Relaxed structures from a DFT study of a free-standing (010) film of 6 cation layers cut from antipolar orthorhombic (Pbca) HfO2; indexed on a 10.0 × 5.2 × 5.0 Å cell, with 2 × (O replaced by NH) on each face per 50 Å² cell

They can include metastable forms, forms that only their symmetry keeps from distorting, and reference structures, such as a clean host or a free molecule. Many lattices were held, and may come from another functional. Learned potentials proposed many of the starting structures, and made any amorphous part.

A film (4 H, 24 Hf, 4 N and 44 O atoms), relaxed in r2SCAN+rVV10:
76
Lattice="5.0416 0 0 0 9.9764 0 0 0 31" pbc="T T F"
H 2.504 2.367 7.006
H 1.444 3.482 7.588
O 2.73 0.044 7.929
N 2.189 2.831 7.858
O 0.056 4.87 7.916
O 0.345 7.767 8.147
Hf 3.84 3.819 8.963
Hf 3.859 8.775 8.953
Hf 1.026 6.234 9.15
Hf 1.521 1.058 9.206
O 4.711 2.173 9.476
O 2.95 7.047 9.524
O 2.431 4.779 10.209
N 0.115 9.82 10.225
O 4.97 4.814 10.413
O 2.619 9.722 10.428
O 2.16 2.219 10.76
O 0.456 7.155 10.889
Hf 3.908 1.099 11.378
Hf 3.689 6.136 11.404
Hf 1.241 3.82 11.748
Hf 1.263 8.855 11.762
O 4.49 2.868 12.233
O 3.119 7.86 12.257
O 2.459 5.191 12.791
O 0.05 0.221 12.858
O 2.583 0.253 12.969
O 4.978 5.229 12.983
O 1.914 2.864 13.494
O 0.618 7.863 13.54
Hf 3.765 3.817 14.008
Hf 3.8 8.808 14.013
Hf 1.283 1.136 14.387
Hf 1.243 6.128 14.388
O 3.133 7.065 14.848
O 4.44 2.098 14.856
O 0 4.732 15.473
O 2.521 4.732 15.527
O 0.005 9.73 15.543
O 2.526 9.73 15.457
O 1.92 2.098 16.144
O 0.612 7.064 16.152
Hf 3.804 1.136 16.613
Hf 3.764 6.128 16.612
Hf 1.245 3.817 16.992
Hf 1.28 8.808 16.987
O 4.436 2.864 17.506
O 3.14 7.863 17.46
O 0.063 0.253 18.03
O 2.458 5.229 18.017
O 2.571 0.221 18.142
O 4.98 5.191 18.209
O 0.599 7.86 18.743
O 1.97 2.867 18.767
Hf 3.785 8.855 19.238
Hf 3.762 3.819 19.252
Hf 1.388 1.099 19.622
Hf 1.169 6.136 19.596
O 2.978 7.155 20.11
O 4.682 2.219 20.239
O 2.45 4.814 20.587
O 0.099 9.721 20.572
O 4.953 4.779 20.791
N 2.637 9.82 20.774
O 2.192 2.173 21.523
O 0.431 7.047 21.476
Hf 4.043 1.058 21.794
Hf 3.547 6.234 21.85
Hf 1.32 3.818 22.037
Hf 1.339 8.775 22.047
O 2.867 7.767 22.852
O 0.21 0.044 23.071
N 4.711 2.831 23.142
O 2.578 4.87 23.084
H 3.966 3.482 23.411
H 5.026 2.367 23.994

A film (4 H, 24 Hf, 4 N and 44 O atoms), relaxed in r2SCAN+rVV10:
76
Lattice="5.0416 0 0 0 9.9764 0 0 0 31.1" pbc="T T F"
H 0.018 7.368 6.988
H 1.077 8.482 7.573
N 0.332 7.83 7.841
O 4.832 5.042 7.913
O 2.464 9.869 7.897
O 2.175 2.79 8.129
Hf 3.702 3.797 8.936
Hf 3.721 8.819 8.945
Hf 1.494 1.256 9.131
Hf 0.999 6.057 9.19
O 4.611 2.069 9.505
O 2.852 7.172 9.459
N 2.404 4.843 10.208
O 0.088 9.777 10.193
O 4.942 4.744 10.412
O 2.591 9.814 10.394
O 0.363 7.216 10.747
O 2.064 2.179 10.87
Hf 3.872 1.159 11.386
Hf 3.653 6.097 11.362
Hf 1.257 3.877 11.745
Hf 1.281 8.818 11.731
O 4.442 2.884 12.239
O 3.075 7.868 12.216
O 0.061 0.212 12.774
O 2.469 5.221 12.841
O 2.584 0.253 12.957
O 4.978 5.25 12.959
O 1.904 2.887 13.52
O 0.611 7.864 13.482
Hf 3.76 3.831 14
Hf 3.797 8.817 13.987
Hf 1.277 1.152 14.365
Hf 1.237 6.132 14.375
O 4.431 2.09 14.828
O 3.127 7.095 14.838
O 2.522 9.735 15.439
O 2.513 4.754 15.527
O 5.034 4.751 15.453
O 0.002 9.731 15.515
O 1.908 2.096 16.126
O 0.608 7.085 16.139
Hf 3.799 1.142 16.591
Hf 3.756 6.148 16.6
Hf 1.233 3.822 16.968
Hf 1.284 8.817 16.977
O 4.414 2.889 17.449
O 3.135 7.868 17.48
O 0.06 0.253 18.021
O 2.443 5.249 18.004
O 2.578 0.226 18.124
O 4.968 5.209 18.182
O 1.956 2.873 18.719
O 0.602 7.885 18.759
Hf 3.731 3.843 19.209
Hf 3.799 8.877 19.252
Hf 1.384 1.104 19.589
Hf 1.16 6.131 19.582
O 4.666 2.235 20.11
O 2.937 7.183 20.158
O 2.42 4.794 20.571
O 0.096 9.792 20.649
N 2.642 9.835 20.742
O 4.918 4.802 20.761
O 2.194 2.187 21.436
O 0.434 7.047 21.449
Hf 4.02 1.245 21.755
Hf 3.515 6.151 21.848
Hf 1.431 8.703 21.947
Hf 1.231 3.796 22.05
O 4.8 2.73 22.855
O 2.93 7.781 22.851
O 2.424 4.958 23.077
N 0.05 9.811 23.271
H 4.426 9.079 23.558
H 0.329 0.332 24.112

A film (4 H, 24 Hf, 4 N and 44 O atoms), relaxed in r2SCAN+rVV10:
76
Lattice="5.0416 0 0 0 9.9764 0 0 0 31.3" pbc="T T F"
H 2.854 0.336 7.023
H 1.909 9.082 7.571
N 2.573 9.813 7.862
O 4.942 4.959 8.06
O 2.276 2.731 8.28
O 0.412 7.782 8.289
Hf 3.75 3.794 9.086
Hf 3.951 8.703 9.189
Hf 0.994 6.15 9.289
Hf 1.498 1.244 9.378
O 4.713 2.184 9.695
O 2.957 7.045 9.689
O 2.396 4.801 10.375
N 0.121 9.832 10.395
O 2.615 9.791 10.484
O 4.94 4.792 10.566
O 2.145 2.235 11.022
O 0.42 7.177 10.983
Hf 3.903 1.103 11.545
Hf 3.681 6.129 11.555
Hf 1.211 3.841 11.926
Hf 1.279 8.874 11.883
O 4.477 2.871 12.415
O 3.127 7.885 12.375
O 0.057 0.223 13.012
O 2.446 5.209 12.953
O 2.582 0.254 13.105
O 4.963 5.245 13.137
O 1.896 2.887 13.682
O 0.62 7.867 13.66
Hf 3.752 3.821 14.17
Hf 3.806 8.815 14.154
Hf 1.278 1.141 14.536
Hf 1.236 6.143 14.538
O 4.432 2.096 15.005
O 3.133 7.08 14.994
O 5.032 4.749 15.618
O 2.525 9.733 15.601
O 2.511 4.749 15.682
O 0.004 9.732 15.7
O 1.911 2.096 16.295
O 0.612 7.08 16.306
Hf 3.799 1.141 16.764
Hf 3.756 6.143 16.762
Hf 1.232 3.821 17.13
Hf 1.285 8.815 17.146
O 4.417 2.887 17.618
O 3.141 7.867 17.64
O 0.061 0.254 18.195
O 2.443 5.245 18.163
O 2.578 0.223 18.288
O 4.967 5.209 18.347
O 1.957 2.871 18.885
O 0.606 7.885 18.925
Hf 3.732 3.841 19.374
Hf 3.8 8.874 19.417
Hf 1.16 6.129 19.745
Hf 1.383 1.103 19.755
O 4.666 2.235 20.278
O 2.941 7.177 20.317
O 2.419 4.792 20.733
O 0.095 9.791 20.816
O 4.917 4.802 20.925
N 2.642 9.832 20.905
O 2.193 2.184 21.604
O 0.437 7.046 21.611
Hf 4.019 1.244 21.922
Hf 3.515 6.15 22.01
Hf 1.43 8.703 22.111
Hf 1.23 3.794 22.214
O 4.798 2.731 23.02
O 2.933 7.782 23.011
O 2.422 4.959 23.239
N 0.053 9.813 23.439
H 4.431 9.082 23.73
H 0.334 0.337 24.277

A film (4 H, 24 Hf, 4 N and 44 O atoms), relaxed in r2SCAN+rVV10:
76
Lattice="5.0416 0 0 0 9.9764 0 0 0 31.3" pbc="T T F"
H 2.703 0.169 6.982
H 4.871 5.156 6.982
N 4.885 4.955 7.977
N 2.687 9.943 7.977
O 2.2 2.797 8.317
O 0.33 7.785 8.317
Hf 3.726 3.75 9.107
Hf 3.846 8.738 9.107
Hf 1.545 1.21 9.284
Hf 0.985 6.199 9.285
O 4.684 2.098 9.711
O 2.888 7.086 9.71
O 2.406 4.811 10.404
O 0.124 9.8 10.405
O 4.949 4.797 10.535
O 2.623 9.785 10.536
O 2.128 2.21 11.021
O 0.402 7.199 11.021
Hf 3.895 1.143 11.533
Hf 3.676 6.131 11.533
Hf 1.221 3.85 11.907
Hf 1.309 8.838 11.907
O 4.458 2.889 12.406
O 3.113 7.876 12.407
O 0.075 0.226 12.959
O 2.454 5.215 12.958
O 2.599 0.265 13.128
O 4.971 5.253 13.128
O 1.891 2.899 13.679
O 0.638 7.887 13.679
Hf 3.754 3.837 14.165
Hf 3.816 8.825 14.165
Hf 1.285 1.155 14.534
Hf 1.245 6.144 14.534
O 4.431 2.103 14.999
O 3.14 7.091 14.999
O 5.036 4.758 15.615
O 2.535 9.747 15.615
O 2.515 4.758 15.684
O 0.014 9.747 15.684
O 1.91 2.103 16.301
O 0.619 7.091 16.301
Hf 3.806 1.155 16.765
Hf 3.765 6.143 16.765
Hf 1.234 3.837 17.135
Hf 1.296 8.825 17.135
O 4.412 2.899 17.621
O 3.159 7.887 17.621
O 0.079 0.264 18.171
O 2.451 5.253 18.171
O 2.596 0.226 18.341
O 4.975 5.215 18.341
O 1.938 2.888 18.893
O 0.592 7.876 18.893
Hf 3.742 3.849 19.393
Hf 3.83 8.838 19.393
Hf 1.374 1.143 19.767
Hf 1.156 6.131 19.767
O 4.649 2.21 20.279
O 2.923 7.198 20.279
O 2.428 4.797 20.764
O 0.102 9.785 20.764
O 4.927 4.811 20.896
O 2.645 9.799 20.895
O 2.163 2.098 21.588
O 0.368 7.085 21.589
Hf 4.066 1.21 22.016
Hf 3.506 6.198 22.015
Hf 1.206 3.749 22.193
Hf 1.326 8.737 22.192
O 4.721 2.796 22.983
O 2.852 7.785 22.983
N 2.366 4.953 23.323
N 0.167 9.942 23.323
H 0.183 0.168 24.318
H 2.351 5.154 24.318

A film (4 H, 24 Hf, 4 N and 44 O atoms), relaxed in r2SCAN+rVV10:
76
Lattice="5.0416 0 0 0 9.9764 0 0 0 31.3" pbc="T T F"
H 2.684 0.158 6.987
H 4.856 5.145 6.988
N 4.871 4.944 7.983
N 2.669 9.933 7.983
O 2.183 2.787 8.325
O 0.316 7.776 8.325
Hf 3.711 3.739 9.114
Hf 3.829 8.728 9.113
Hf 1.528 1.201 9.291
Hf 0.971 6.189 9.291
O 4.666 2.086 9.717
O 2.875 7.075 9.716
O 2.393 4.801 10.415
O 0.106 9.788 10.415
O 4.935 4.785 10.54
O 2.605 9.773 10.54
O 2.11 2.199 11.028
O 0.391 7.186 11.029
Hf 3.875 1.131 11.541
Hf 3.666 6.119 11.541
Hf 1.206 3.841 11.914
Hf 1.294 8.829 11.914
O 4.443 2.876 12.414
O 3.099 7.865 12.414
O 0.054 0.212 12.97
O 2.447 5.2 12.97
O 2.58 0.255 13.129
O 4.962 5.243 13.129
O 1.871 2.889 13.687
O 0.629 7.877 13.687
Hf 3.74 3.823 14.168
Hf 3.802 8.811 14.168
Hf 1.26 1.146 14.541
Hf 1.24 6.134 14.541
O 4.401 2.087 15.006
O 3.141 7.075 15.006
O 5.027 4.734 15.602
O 2.516 9.722 15.602
O 2.508 4.748 15.723
O 5.035 9.736 15.722
O 1.879 2.088 16.295
O 0.621 7.076 16.295
Hf 3.76 1.132 16.776
Hf 3.782 6.12 16.776
Hf 1.206 3.832 17.146
Hf 1.295 8.82 17.146
O 4.382 2.857 17.661
O 3.16 7.845 17.661
O 0.034 0.248 18.24
O 2.467 5.236 18.24
O 2.559 0.209 18.283
O 4.983 5.197 18.284
O 1.884 2.861 18.868
O 0.617 7.849 18.868
Hf 3.665 3.809 19.37
Hf 3.877 8.797 19.369
Hf 1.304 1.114 19.801
Hf 1.197 6.102 19.801
O 4.72 2.333 20.445
O 2.823 7.321 20.445
O 4.882 4.811 20.68
O 2.661 9.799 20.679
O 2.373 4.779 21.021
O 0.129 9.767 21.021
O 2.228 2.155 21.424
O 0.275 7.143 21.425
Hf 0.762 3.476 21.994
Hf 1.74 8.465 21.994
Hf 3.762 0.999 22.137
Hf 3.781 5.988 22.138
O 5.023 2.064 23.132
O 2.521 7.053 23.132
N 4.927 4.823 23.316
N 2.616 9.812 23.315
H 4.882 4.643 24.313
H 2.66 9.634 24.313

A film (4 H, 24 Hf, 4 N and 44 O atoms), relaxed in r2SCAN+rVV10:
76
Lattice="5.0416 0 0 0 9.9764 0 0 0 31.2" pbc="T T F"
H 0.006 7.388 7.017
H 1.075 8.471 7.639
O 4.891 5.028 7.835
N 0.315 7.828 7.884
O 2.485 9.858 7.949
O 2.16 2.856 8.213
Hf 3.816 3.802 8.926
Hf 3.728 8.8 9.015
Hf 1.518 1.277 9.155
Hf 0.986 6.033 9.186
O 4.61 2.025 9.461
O 2.888 7.105 9.498
O 2.423 4.822 10.202
O 0.092 9.788 10.244
N 4.951 4.754 10.395
O 2.588 9.817 10.435
O 0.395 7.254 10.759
O 2.087 2.213 10.898
Hf 3.874 1.144 11.426
Hf 3.716 6.092 11.375
Hf 1.2 3.871 11.757
Hf 1.295 8.819 11.772
O 3.121 7.889 12.237
O 4.454 2.856 12.294
O 0.074 0.212 12.816
O 2.451 5.216 12.795
O 2.6 0.27 12.996
O 4.958 5.255 13.015
O 0.632 7.861 13.515
O 1.882 2.901 13.572
Hf 3.742 3.823 14.032
Hf 3.808 8.81 14.019
Hf 1.278 1.157 14.402
Hf 1.243 6.123 14.402
O 4.424 2.093 14.872
O 3.135 7.08 14.855
O 5.03 4.743 15.488
O 2.509 4.751 15.549
O 0.006 9.73 15.541
O 2.527 9.734 15.474
O 1.903 2.086 16.177
O 0.613 7.082 16.154
Hf 3.799 1.138 16.629
Hf 3.761 6.132 16.628
Hf 1.225 3.823 17.001
Hf 1.289 8.815 16.994
O 4.405 2.883 17.489
O 3.152 7.875 17.481
O 0.073 0.25 18.033
O 2.445 5.239 18.034
O 2.589 0.211 18.205
O 4.968 5.202 18.205
O 1.929 2.876 18.763
O 0.585 7.86 18.752
Hf 3.735 3.835 19.257
Hf 3.824 8.823 19.255
Hf 1.367 1.129 19.631
Hf 1.149 6.118 19.63
O 4.641 2.195 20.144
O 2.917 7.184 20.141
O 2.421 4.784 20.629
O 0.096 9.769 20.627
O 4.92 4.796 20.759
O 2.639 9.785 20.759
O 2.156 2.083 21.453
O 0.361 7.072 21.451
Hf 4.059 1.195 21.879
Hf 3.499 6.183 21.879
Hf 1.199 3.734 22.057
Hf 1.319 8.723 22.055
O 4.715 2.781 22.848
O 2.844 7.769 22.846
N 2.36 4.938 23.187
N 0.159 9.926 23.186
H 0.174 0.151 24.182
H 2.346 5.138 24.183

A film (4 H, 24 Hf, 4 N and 44 O atoms), relaxed in r2SCAN+rVV10:
76
Lattice="5.0416 0 0 0 9.9764 0 0 0 31.2" pbc="T T F"
H 2.418 4.709 6.981
H 3.384 5.879 7.634
N 2.699 5.149 7.852
O 0.132 9.931 8.048
O 2.295 2.432 8.104
O 5.03 7.176 8.099
Hf 1.247 1.143 9.124
Hf 1.209 6.147 9.193
Hf 3.348 3.607 9.332
Hf 4.289 8.63 9.264
O 4.667 2.172 9.793
O 2.832 7.254 9.808
O 2.692 9.9 10.124
N 4.942 4.863 10.193
O 2.394 4.922 10.558
O 0.184 9.92 10.635
O 0.346 7.454 10.747
O 2.178 2.42 10.808
Hf 3.769 6.175 11.421
Hf 3.812 1.196 11.485
Hf 1.119 3.951 11.837
Hf 1.362 8.883 11.937
O 4.405 2.93 12.376
O 3.179 7.979 12.361
O 0.02 0.285 13.018
O 2.534 0.351 12.994
O 2.468 5.3 12.951
O 4.987 5.325 13.029
O 1.85 2.961 13.601
O 0.653 7.916 13.589
Hf 3.711 3.913 14.09
Hf 3.812 8.904 14.121
Hf 1.219 1.252 14.479
Hf 1.276 6.183 14.486
O 4.37 2.176 14.954
O 3.161 7.155 14.964
O 5.028 4.814 15.524
O 2.494 9.817 15.495
O 2.507 4.814 15.676
O 5.014 9.817 15.705
O 1.85 2.176 16.246
O 0.64 7.155 16.236
Hf 3.74 1.252 16.721
Hf 3.797 6.183 16.714
Hf 1.19 3.913 17.111
Hf 1.291 8.903 17.079
O 4.371 2.961 17.599
O 3.174 7.916 17.611
O 2.541 0.285 18.182
O 0.013 0.351 18.206
O 2.467 5.325 18.172
O 4.989 5.3 18.249
O 1.885 2.93 18.824
O 0.658 7.979 18.839
Hf 3.883 8.883 19.263
Hf 3.64 3.95 19.364
Hf 1.292 1.195 19.715
Hf 1.249 6.174 19.779
O 4.699 2.419 20.392
O 2.867 7.453 20.453
O 4.915 4.922 20.642
O 2.705 9.919 20.565
N 2.422 4.863 21.007
O 0.172 9.9 21.076
O 2.147 2.172 21.407
O 0.312 7.254 21.392
Hf 0.828 3.606 21.868
Hf 1.769 8.63 21.936
Hf 3.731 6.147 22.007
Hf 3.769 1.142 22.076
O 4.817 2.431 23.096
O 2.51 7.175 23.101
O 2.654 9.931 23.152
N 0.179 5.148 23.348
H 0.864 5.878 23.567
H 4.939 4.708 24.219

A film (4 H, 24 Hf, 4 N and 44 O atoms), relaxed in r2SCAN+rVV10:
76
Lattice="5.0416 0 0 0 9.9764 0 0 0 31.2" pbc="T T F"
H 2.454 4.683 7.007
H 3.418 5.857 7.657
N 2.734 5.125 7.877
O 2.33 2.411 8.135
O 0.025 7.157 8.121
O 0.164 9.914 8.074
Hf 1.28 1.123 9.152
Hf 1.242 6.126 9.216
Hf 4.322 8.608 9.287
Hf 3.382 3.588 9.362
O 4.703 2.155 9.827
O 2.867 7.232 9.825
N 4.975 4.842 10.222
O 2.723 9.882 10.154
O 2.426 4.903 10.583
O 0.214 9.898 10.658
O 2.213 2.4 10.843
O 0.383 7.434 10.767
Hf 3.802 6.157 11.445
Hf 3.849 1.177 11.515
Hf 1.153 3.93 11.865
Hf 1.4 8.868 11.957
O 4.44 2.909 12.415
O 3.219 7.968 12.37
O 0.064 0.279 13.04
O 2.575 0.329 13.034
O 2.499 5.278 12.972
O 5.017 5.305 13.055
O 1.886 2.944 13.643
O 0.685 7.896 13.599
Hf 3.743 3.899 14.123
Hf 3.852 8.886 14.143
Hf 1.263 1.231 14.516
Hf 1.302 6.164 14.505
O 4.421 2.171 15.014
O 3.186 7.132 14.956
O 2.548 9.819 15.547
O 0.014 4.799 15.555
O 2.531 4.802 15.701
O 0.023 9.789 15.685
O 0.656 7.152 16.239
O 1.886 2.142 16.317
Hf 3.813 6.203 16.73
Hf 3.808 1.207 16.754
Hf 1.207 3.883 17.128
Hf 1.318 8.884 17.103
O 3.193 7.951 17.557
O 4.383 2.937 17.663
O 0.108 0.345 18.149
O 2.477 5.292 18.179
O 5.002 5.282 18.248
O 2.627 0.276 18.348
O 0.637 7.936 18.815
O 1.881 2.95 18.931
Hf 3.666 3.968 19.373
Hf 3.87 8.845 19.356
Hf 1.249 6.175 19.736
Hf 1.367 1.165 19.754
O 2.982 7.236 20.197
O 4.69 2.409 20.464
O 4.893 4.953 20.669
O 0.047 9.91 20.707
O 2.596 9.742 20.893
N 2.397 4.852 21.096
O 0.28 7.298 21.331
O 2.035 2.004 21.658
Hf 0.821 3.672 21.921
Hf 3.959 1.159 22.05
Hf 3.619 6.26 21.964
Hf 1.224 8.785 22.173
O 2.505 7.509 23.025
O 4.609 2.646 23.102
O 4.926 9.76 23.205
N 0.121 5.286 23.338
H 0.789 6.01 23.607
H 4.837 4.843 24.193
